Computed values

Task: estimate the r2SCAN molecular dynamics result for one impact of a neutral 6.8 eV Xe atom on clean (111)-oriented platinum surface (incidence angle 30° from the surface normal, impact parameters 1.75 and 1.50 Å to two top-layer Pt atoms, slab at 0 K, depth measured from the topmost host atom, positive inward) (remark: one trajectory, not a mean).
Answer: instantaneous separation r between the projectile and its nearest neighbour at 113.5 fs 2.38 Å, instantaneous separation r between the projectile and its nearest neighbour at 149.5 fs 2.49 Å, instantaneous separation r between the projectile and its nearest neighbour at 209.5 fs 3.20 Å, instantaneous separation r between the projectile and its nearest neighbour at 269.5 fs 3.63 Å, instantaneous separation r between the projectile and its nearest neighbour at 299.5 fs 3.96 Å and instantaneous separation r between the projectile and its nearest neighbour at 359.5 fs 4.77 Å

Task: estimate the r2SCAN molecular dynamics result for one impact of a neutral 14 eV Ar atom on (0001)-oriented graphite (incidence angle 45° from the surface normal, impact parameters 1.90 and 0.92 Å to two top-layer C atoms, slab at 0 K, depth measured from the topmost host atom, positive inward) (remark: one trajectory, not a mean).
Answer: instantaneous separation r between the projectile and its nearest neighbour at 58.6 fs 2.51 Å, instantaneous separation r between the projectile and its nearest neighbour at 70.8 fs 2.77 Å, instantaneous separation r between the projectile and its nearest neighbour at 82.8 fs 3.25 Å, instantaneous separation r between the projectile and its nearest neighbour at 94.8 fs 3.52 Å and instantaneous separation r between the projectile and its nearest neighbour at 106.8 fs 3.72 Å